Task: estimate the HSE result for TaO2F in No. 152.
Answer: net moment 0.00 μB/atom

Q: What does HSE give for LaYTeO6 in P212121?
A: The theoretical band gap is 4.95 eV.